Calculated properties

monoclinic Nb4Ta2CN2 (#5), Pb-for-Nb substitution (site 1 of 2), doped with 25% lead by DFT-PBEsol => average DOS within approximately ±0.4 eV of the Fermi level 0.470 states/eV per atom
PdIrGe (Pm) by vdW-DF-C09 => average DOS within approximately ±0.4 eV of the Fermi level 0.610 states/eV per atom
tetragonal Nb2ZrHfO8 (#121) by DFT-PBE (remark: doubtful) => average DOS within approximately ±0.4 eV of the Fermi level 0.513 states/eV per atom
Cr3Si-type OsMo3 by DFT-PBEsol => average DOS within approximately ±0.4 eV of the Fermi level 0.965 states/eV per atom
rhombohedral Ti2CN (#166) by PW91 => average DOS within approximately ±0.4 eV of the Fermi level 0.319 states/eV per atom
HfTi2VO8 (P-1) by PW91 (remark: doubtful) => average DOS within approximately ±0.4 eV of the Fermi level 0.283 states/eV per atom, DOS spin polarization near E_F 90.45 %
rhombohedral PtTe (#166), Sb-for-Te substitution, on 1 of 14 sublattice sites by DFT (LDA) => average DOS within approximately ±0.4 eV of the Fermi level 0.455 states/eV per atom
Zr3Ti2Si3 (P63/mcm), Nb substituting for Zr, 1 in 12 by DFT-PBE => average DOS within approximately ±0.4 eV of the Fermi level 0.636 states/eV per atom
trigonal NiPdSi (#157) by DFT (LDA) => average DOS within approximately ±0.4 eV of the Fermi level 0.234 states/eV per atom
hexagonal Mo3TaS6Te2 (#187), Bi-for-Te substitution, on 1 of 6 sublattice sites by DFT (LDA) => average DOS within approximately ±0.4 eV of the Fermi level 0.282 states/eV per atom
LiAgTaNbTe6 (Cm) by DFT (LDA) => average DOS within approximately ±0.4 eV of the Fermi level 0.253 states/eV per atom
orthorhombic NbTaN2 (#25), neutral missing Nb atom (site 1 of 2), simulation box of 24 atoms by DFT-PBEsol => average DOS within approximately ±0.4 eV of the Fermi level 0.292 states/eV per atom
VWS2Se2, Fe substituting for W in a sheet, 25% Fe by vdW-DF2 (remark: doubtful) => average DOS within approximately ±0.4 eV of the Fermi level 0.317 states/eV per atom
orthorhombic NbW2VS8 (#25), As-for-S substitution (next to 2 Nb and 1 W), doped with 6.25% arsenic by DFT-PBE (remark: doubtful: the average over energy may be far from the value at the Fermi level itself, and can even change the other way) => average DOS within approximately ±0.4 eV of the Fermi level 0.492 states/eV per atom
rhombohedral CdSnSeTe (#160) by rVV10 => average DOS within approximately ±0.4 eV of the Fermi level 0.182 states/eV per atom
hexagonal NbMoSe4 (#187), neutral Mo-on-Se antisite defect (next to 3 Mo), simulation box of 24 atoms by GFN1-xTB (tight binding) (remark: doubtful: it relaxed to a cell whose proportions differ from the given one's by over 8%) => average DOS within approximately ±0.4 eV of the Fermi level 0.689 states/eV per atom
trigonal Al10MoTi (#149) by DFT-PBE (remark: doubtful) => average DOS within approximately ±0.4 eV of the Fermi level 0.478 states/eV per atom
PtTe2 (P-3m1), neutral Pt vacancy, 27-atom cell by PBE+D3(BJ) => average DOS within approximately ±0.4 eV of the Fermi level 0.440 states/eV per atom
cubic PdCdLi2 (#225) by PW91 => average DOS within approximately ±0.4 eV of the Fermi level 0.320 states/eV per atom
orthorhombic PtHfSi2 (#31), neutral Si-on-Pt antisite defect, simulation box of 32 atoms by DFT (r2SCAN) => average DOS within approximately ±0.4 eV of the Fermi level 0.337 states/eV per atom
cubic Sn2Ag (#225), Al-for-Sn substitution, on 1 of 16 sublattice sites by DFT (r2SCAN) (remark: doubtful) => average DOS within approximately ±0.4 eV of the Fermi level 0.457 states/eV per atom
orthorhombic Ag2InSb (#25) by PBE+SOC => average DOS within approximately ±0.4 eV of the Fermi level 0.358 states/eV per atom
monoclinic W3NbTe8 (#6), In-for-Nb substitution, on 1 of 4 sublattice sites by r2SCAN+rVV10 => average DOS within approximately ±0.4 eV of the Fermi level 0.326 states/eV per atom
HfZr2TiN4 (Pmm2), neutral N vacancy (site 3 of 4), 32-atom cell by DFT-PBEsol => average DOS within approximately ±0.4 eV of the Fermi level 0.368 states/eV per atom